Calculated properties

| formula | symmetry | method | formation enthalpy [eV/atom] |
|---|---|---|---|
| Au₄Al | Cmmm, no. 65 | r2SCAN+D4+SOC | -0.18 |